First-principles data

When a sheet of NbMoSe3Te (Pmn21) (3 layers) is calculated with HSE06+D3(BJ), the density of states within about 0.2 eV of the Fermi energy is 0.526 states/eV per atom.

When a (110)-oriented surface of LaBa<sub>3</sub>S<sub>4</sub> (P2/c) (11.1-Å-thick slab) is calculated with HSE06, the density of states within about 0.2 eV of the Fermi energy is 0.278 states/eV per atom.

When a (110)-oriented surface of SnRh<sub>4</sub>Sc<sub>5</sub> (P4/mmm) (8.9-Å-thick slab) is calculated with N12, the density of states within about 0.2 eV of the Fermi energy is 0.777 states/eV per atom.

We ran r²SCAN on a neutral Mn-on-Ge antisite in CaMnGe2O7 (C2) (33-atom cell) and found that its cell spin magnetic moment is 12 Bohr magnetons and its largest local magnetic moment (spin contribution) is 2.760 Bohr magnetons.

We ran PBEsol on Ti<sub>2</sub>CuTe<sub>4</sub> (I4<sub>1</sub>/amd) and found that its density of states within about 0.4 eV of the Fermi energy is 0.657 states/eV per atom, its spin polarization near E<sub>F</sub> is 15.32 % and its largest local magnetic moment (spin contribution) is 0.221 Bohr magnetons.

We ran PBEsol on a neutral O vacancy in Ba<sub>2</sub>KO<sub>6</sub>I (R-3) (30-site supercell, all Δμ = 0 relative to the elemental phases) and found that its defect formation energy is 2.4 eV.

We ran PBEsol on a (010)-oriented surface of AlCs<sub>6</sub>Sb<sub>3</sub> (P2<sub>1</sub>/m) (9.7-Å-thick slab) and found that its ionization energy is 2.3 eV.

When AlGa<sub>2</sub>Ca<sub>4</sub> (R-3m) is calculated with PET-MAD-S 1.6 (machine-learned potential), the formation enthalpy is -0.3 eV per atom.

We ran PBEsol on a neutral In vacancy (7-fold site) in In<sub>7</sub>Co<sub>3</sub> (Im-3m) (40-atom simulation cell) and found that its density of states within about 0.4 eV of the Fermi energy is 0.904 states/eV per atom, its spin polarization near E<sub>F</sub> is -30.47 %, its cell spin magnetic moment is 6.346 Bohr magnetons and its largest local magnetic moment (spin contribution) is 0.962 Bohr magnetons.

We ran PBEsol on a (100)-oriented surface of Au<sub>6</sub>Zr<sub>2</sub>Sc (C2/m) (4.3-Å-thick slab) and found that its WF is 3.6 eV.

When an As dopant on a C site (next to 4 Nb) in Nb<sub>2</sub>ZrSi<sub>2</sub>C<sub>5</sub> (P3m1) (1/20 substitution) is calculated with HSE06, the density of states within about 0.4 eV of the Fermi energy is 0.204 states/eV per atom.

We ran HSEsol on a neutral Li vacancy in a sheet of LiH<sub>2</sub>N (48-atom simulation cell) (remark: doubtful: a hybrid seldom loses a moment, so this one has probably kept a false state from its start) and found that its theoretical largest gap near E<sub>F</sub> is 4.014 eV, its theoretical electronic gap between occupied and empty levels is 0.000 eV, its cell spin magnetic moment is 0.000 Bohr magnetons and its largest local magnetic moment (spin contribution) is 0.000 Bohr magnetons.